Computed values

Calculations on interstitial O near the interface of HfO$_2$/SiO$_2$ on Si(001) (0.1 Å into the amorphous SiO2 from interface 2, the first interface of SiO2 with HfO2, bonded to 1 Hf + 1 O + 1 Si at charge 0, bonded to 1 Hf + 1 Si at charge -2, Fermi level at the VBM of Si, against O2 molecules) with HSE06 (remark: one site in one model; its depth differs with its charge; not checked against measurements) yield a formation energy (charge -1) of 0.63 eV.

Calculations on SiH2CH3 adsorbed on Si-terminated NiSi2(111) precovered with 15.6 Ni per nm² (1.15 nm² cell) with rev-vdW-DF2 (remark: this method missed its lab check on clean surfaces) yield a formation energy (against CH4(g), SiH4(g) and H2(g)) of -1.49 eV and a change in adsorption energy from the clean surface (positive if weaker) of -0.99 eV.

Calculations on Mo(NH$_3$)P(PF$_3$)$_3$* on the Mo/N-terminated β-Mo$_2$N(001) surface with rev-vdW-DF2 (remark: this method missed its lab check; some starts fell apart, so it may be short-lived) yield a formation energy (against Mo(s), HF(g), PH3(g), NH3(g) and H2(g)) of -10.06 eV.

With optB88-vdW//rev-vdW-DF2, we obtain for SiH$_3$SiH$_2$SiH$_2$ on the Si-terminated tetragonal MoSi$_2$(112) surface at an initial Br coverage of 6.5 atoms/nm² (periodic surface cell of 1.24 square nanometres) (remark: the same calculation in rev-vdW-DF2 missed its lab check on clean surfaces; the surface itself rearranges; the layer rearranges into a higher form than its reference, and a lower one may exist; the layer has a lower arrangement that the search missed) a formation energy (against SiH4(g) and H2(g)) of -0.20 eV and a change in adsorption energy from the clean surface (positive if weaker) of 0.85 eV.

With r²SCAN+rVV10//rev-vdW-DF2, we obtain for CH$_3$C-precovered Ir(111) (5.8 CH$_3$C per nm²) with adsorbed CH (periodic surface cell of 1.03 square nanometres) (remark: the same calculation in rev-vdW-DF2 missed its lab check on clean surfaces) a formation energy (against CH4(g) and H2(g)) of 0.81 eV and a change in adsorption energy from the clean surface (positive if weaker) of 0.40 eV.

With rev-vdW-DF2, we obtain for CH$_3$-precovered Ru(0001) (5.9 CH$_3$ per nm²) with adsorbed CH$_3$CHOH (periodic surface cell of 1.02 square nanometres) (remark: this method missed its lab check on clean surfaces) a formation energy (against CH4(g), H2O(g) and H2(g)) of 1.70 eV and a change in adsorption energy from the clean surface (positive if weaker) of 0.47 eV.

Calculations on H_i near the SiO$_2$/Si$_{0.5}$Ge$_{0.5}$(001) interface, Si$_{0.5}$Ge$_{0.5}$ coherently strained to Si (4.0 Å into the Si0.5Ge0.5 from interface 2, bonded to 2 Si at charge +1, bonded to 1 Si at charge -1, Fermi level at the VBM of Si0.5Ge0.5, against H2 molecules) with HISS (remark: one site in one model; its depth differs with its charge; not checked against measurements) yield a formation energy (charge +1) of 0.92 eV.

With optB88-vdW//rev-vdW-DF2, we obtain for AlH(N(CH$_3$)$_3$) on RuAl(110) terminated by both Al and Ru (remark: the same calculation in rev-vdW-DF2 missed its lab check) a formation energy (against Al(s), CH4(g), NH3(g) and H2(g)) of -0.24 eV.

Calculations on V_O in amorphous In-Hf-Zn-O (In:Hf:Zn = 3:1:2 at. ratio) (mean over sites, E$_F$ = E$_c$, versus ½O$_2$) with HSE06 (relaxed in HSE06) (remark: a learned potential made the glass; not checked against measurements) yield a formation energy (charge +2) of 3.17 eV.

Calculations on AlF2 adsorbed on Al-terminated Ni2Al3(10-11) with RPBE//rev-vdW-DF2 (remark: the same calculation in rev-vdW-DF2 missed its lab check) yield a formation energy (against Al(s), HF(g) and H2(g)) of -3.40 eV.

With r²SCAN+rVV10//rev-vdW-DF2, we obtain for cyclo[CH(SiH)CHCHCHCH]* on Si/Ti-terminated Ti$_5$Si$_3$(0001) (remark: the same calculation in rev-vdW-DF2 missed its lab check; run without spin, with rev-vdW-DF2's change with spin added; the program warned about an electronic state; some starts fell apart, so it may be short-lived) a formation energy (against SiH4(g), CH4(g) and H2(g)) of 4.66 eV.

Calculations on atomic O on MeCp-precovered (1.7 nm⁻²) Rh(211) (periodic surface cell of 1.78 square nanometres) with optB88-vdW//rev-vdW-DF2 (remark: the same calculation in rev-vdW-DF2 missed its lab check on clean surfaces; the layer has a lower arrangement that the search missed) yield a formation energy (against H2O(g) and H2(g)) of 0.01 eV.

With r2SCAN, we obtain for Sb on Si's site near the interface of SiO2 on Si(001) (model 3) (1.2 Å into the amorphous SiO2 from interface 2, at a site bonded to 4 O, Fermi level at the VBM of Si, against rhombohedral Sb and Si) (remark: one site in one model; includes a wider rearrangement of the stack; not converged with the cell's size; not checked against measurements) a formation energy (charge +1) of 4.98 eV and a formation energy (charge 0) of 5.18 eV.

Calculations on Cl interstitial in 2:1:1 (In:Ga:Zn) amorphous In-Ga-Zn oxide (mean over sites, E$_F$ = E$_c$, versus ½Cl$_2$) with DD-PBE0 (remark: a learned potential made the glass; not checked against measurements) yield a formation energy (charge -1) of -1.23 eV.

Calculations on interstitial H near the interface of amorphous La2O3 on amorphous SiO2 (4.2 Å into the amorphous SiO2 from interface 1, bonded to 1 O at charge +1, bonded to 1 Si at charge -1, Fermi level at the VBM of amorphous La2O3, against H2 molecules) with HSE06 (remark: one site in one model; not checked against measurements) yield a formation energy (charge 0) of 2.26 eV.

With optB88-vdW//rev-vdW-DF2, we obtain for SiCl on the Si-terminated tetragonal WSi$_2$(112) surface at an initial O coverage of 12.1 atoms/nm² (periodic surface cell of 1.24 square nanometres) (remark: the same calculation in rev-vdW-DF2 missed its lab check on clean surfaces; the surface itself rearranges; the layer rearranges into a higher form than its reference, and a lower one may exist; an adsorbed state may be short-lived; may include a further rebuilding of the surface) a formation energy (against SiH4(g), HCl(g) and H2(g)) of -0.35 eV and a change in adsorption energy from the clean surface (positive if weaker) of 0.73 eV.

Calculations on a vacant arsenic site near the boundary between the Al$_2$O$_3$ overlayer and gallium-terminated GaAs(001) (1.7 Å into the GaAs from interface 1, the upper cation-terminated (001) face of GaAs against Al2O3, at a site bonded to 4 Ga, Fermi level at the VBM of GaAs, against grey As) with r2SCAN (remark: one site in one model; the defect moves or rebonds away from this site; includes a wider rearrangement of the stack; a lower state of another sort isn't counted; not converged with the cell's size; not checked against measurements) yield a formation energy (charge +1) of 2.45 eV.

Calculations on the neutral Mo vacancy in cubic Al1 Mo3 (space group Pm$\bar{3}$n) with optB86b-vdW on r²SCAN geometries (remark: not checked against measurements) yield a formation energy (against bulk Mo) of 3.20 eV.

Calculations on interstitial H near the interface of amorphous Al2O3 on ZnO(11-20) (4.2 Å into the amorphous Al2O3 from interface 2, bonded to 1 O at charge +1, bonded to 1 Al at charge -1, Fermi level at the VBM of ZnO, against H2 molecules) with HISS (remark: one site in one model; includes a wider rearrangement of the stack; not checked against measurements) yield a formation energy (charge -1) of 4.36 eV.

Calculations on H interstitial near the nitrided SiO$_2$–4H-SiC(11$\bar{2}$0) interface (2.3 Å into the amorphous SiO2 from interface 1, bonded to 1 N at charge +1, bonded to 1 Si at charge -1, Fermi level at the VBM of 4H-SiC, against H2 molecules) with r2SCAN (remark: one site in one model; its depth differs with its charge; not checked against measurements) yield a formation energy (charge +1) of -0.93 eV and a formation energy (charge -1) of 3.57 eV.

Calculations on SiHCl$_2$ adsorption on the Ru/Si-terminated CsCl-type RuSi(110) surface bearing 12.3 O per nm² (periodic surface cell of 0.97 square nanometres) with RPBE//rev-vdW-DF2 (remark: the same calculation in rev-vdW-DF2 missed its lab check on clean surfaces; the surface itself rearranges; the layer rearranges into a lower form than its reference; the search may have missed a lower arrangement of the layer; may include a further rebuilding of the surface) yield a formation energy (against HCl(g), SiH4(g) and H2(g)) of -0.53 eV and a change in adsorption energy from the clean surface (positive if weaker) of 1.63 eV.

Calculations on substitutional nitrogen (N_O) near the interface in an amorphous Al$_2$O$_3$-on-InGaZn$_4$O$_7$ stack, both layers amorphous (1.0 Å into the amorphous InGaZn4O7 from interface 1, at a site bonded to 1 Al + 2 Ga + 1 Zn, Fermi level at the VBM of amorphous InGaZn4O7, against N2 molecules and O2 molecules) with HSE06 (remark: one site in one model; not checked against measurements) yield a formation energy (charge 0) of 4.40 eV and a formation energy (charge -1) of 5.65 eV.

With RPBE//rev-vdW-DF2, we obtain for SiH2I adsorbed on Si-terminated Mo3Si(110) precovered with 3.7 N(CH3)2 per nm² (1.35 nm² cell) (remark: the same calculation in rev-vdW-DF2 missed its lab check on clean surfaces; the search may have missed a lower arrangement of the layer) a formation energy (against SiH4(g), HI(g) and H2(g)) of -0.78 eV.

With r²SCAN+rVV10//rev-vdW-DF2, we obtain for CCCHCC on the Al/Co-terminated (110) surface of CoAl at an initial AlCl coverage of 5.5 nm⁻² (periodic surface cell of 0.91 square nanometres) (remark: the same calculation in rev-vdW-DF2 missed its lab check on clean surfaces; the slab's lower magnetic state isn't used) a formation energy (against CH4(g) and H2(g)) of 8.67 eV and a change in adsorption energy from the clean surface (positive if weaker) of 1.19 eV.

Calculations on substitutional yttrium (Y_Hf) near the interface in an amorphous HfO$_2$-on-InGaZn$_4$O$_7$ stack, both layers amorphous (0.7 Å deep into the amorphous HfO$_2$ from interface 1, 5-fold coordinated by O, Fermi level at a-InGaZn$_4$O$_7$ VBM, hcp Y and hcp Hf as references) with HSE06 (remark: one site in one model; a hybrid's energy for a metal is a doubtful reference; not checked against measurements) yield a formation energy (charge +1) of 0.28 eV, a formation energy (charge 0) of 2.00 eV and a formation energy (charge -1) of 3.59 eV.

With r2SCAN, we obtain for the neutral Nb vacancy in hexagonal Nb1 Si2 (space group P6$_2$22) (remark: not checked against measurements) a formation energy (against bulk Nb) of 3.97 eV.

With HSE06, we obtain for interstitial H near the interface of ZrO2/SiO2 on Si(001) (0.7 Å into the amorphous SiO2 from interface 2, the first interface of SiO2 with ZrO2, bonded to 1 O at charge +1, bonded to 2 Zr at charge -1, Fermi level at the VBM of Si, against H2 molecules) (remark: one site in one model; its depth differs with its charge; not checked against measurements) a formation energy (charge -1) of 0.83 eV.

With HSE06, we obtain for interstitial O near the interface of SiO$_2$ with GaN of either polarity (0.1 Å into the GaN from interface 1, the Ga face, (0001), of GaN against SiO2, bonded to 2 Si at charge 0, bonded to 2 Ga at charge -2, Fermi level at the VBM of GaN, against O2 molecules) (remark: one site in one model; the defect moves or rebonds away from this site; not checked against measurements) a formation energy (charge 0) of 0.19 eV.

Calculations on SiH3SiH2SiH2 adsorbed on Ni/Si-terminated NiSi(111) precovered with 2.6 PF3 per nm² (1.16 nm² cell) with optB88-vdW//rev-vdW-DF2 (remark: the same calculation in rev-vdW-DF2 missed its lab check on clean surfaces) yield a formation energy (against SiH4(g) and H2(g)) of -0.90 eV and a change in adsorption energy from the clean surface (positive if weaker) of 0.10 eV.

Calculations on atomic Al adsorbed on Al/Rh-terminated RhAl(110) precovered with 5.9 Al(CH3) per nm² (periodic surface cell of 1.01 square nanometres) with RPBE//rev-vdW-DF2 (remark: the same calculation in rev-vdW-DF2 missed its lab check on clean surfaces) yield a formation energy (against Al(s)) of 0.72 eV and a change in adsorption energy from the clean surface (positive if weaker) of 1.09 eV.

Calculations on C2 adsorbed on the Al/Ir-terminated (110) surface of IrAl precovered with Al at 15.6 nm⁻² (periodic surface cell of 1.02 square nanometres) with rev-vdW-DF2 (remark: this method missed its lab check on clean surfaces; the surface itself rearranges) yield a formation energy (against CH4(g) and H2(g)) of 4.31 eV and a change in adsorption energy from the clean surface (positive if weaker) of 0.80 eV.

Calculations on CO-precovered Mo(110) (10.7 CO per nm²) with adsorbed C$_2$H$_5$ (periodic surface cell of 1.12 square nanometres) with optB88-vdW//rev-vdW-DF2 (remark: the same calculation in rev-vdW-DF2 missed its lab check on clean surfaces) yield a formation energy (against CH4(g) and H2(g)) of 1.66 eV and a change in adsorption energy from the clean surface (positive if weaker) of 1.17 eV.